We ran HSE06 ΔSCF on r2SCAN+rVV10 geometries on a surface Hf atom (bonded to 7 O, and to Cl of the adsorbate; 3.3 Å below the adsorbate-free surface's top heavy atom) beside intact adsorbed SiMeCl3 on amorphous HfO2 with 6.7 OH per nm² (coverage 0.84 per nm²) (remark: its lab check passed, but had no case like this; one small patch, and a learned potential made the glass; at best metastable, as a reacted form is lower; a bond of the surface opens; less sure for a transition metal in a compound) and found that its Hf 4f7/2 core-level shift with respect to the substrate line is 0.46 eV.